Simulation summary

Crystal; Case; Functional; Result
pre-reaction complex of the gas-phase protolysis NbF5 + N2H4 → Nb(NH2NH)F4 + HF; singlet state; ωB97X-D3(BJ); "molar entropy at 298 K and 1 bar referenced to the isolated reactants -153.6 J/(mol K); q_Hirshfeld (first reactant fragment) -0.25 e"
the product complex of the gas-phase ligand exchange MoO2Br2 + AlI3 → MoO2BrI + AlBrI2; singlet; ωB97X-D3(BJ); "molar entropy at 298 K and 1 bar referenced to the isolated reactants -178.9 J/(mol K); d(O–Al) of the additional bond between the reactants 1.85 angstrom; order of the additional oxygen-aluminum bond between the two reacting species from Mayer analysis 0.65; q_Hirshfeld (first reactant fragment) 0.03 e"